First-principles data

formula & symmetry & functional & bulk elastic modulus [GPa] \\
\hline
trigonal Sn$_4$Si$_3$C & P3m1, trigonal & PBEsol & 68 \\
rhombohedral Hf$_2$TaC$_2$ & R$\bar{3}$m, rhombohedral & PET-OMAD-S (machine-learned potential) & 192 \\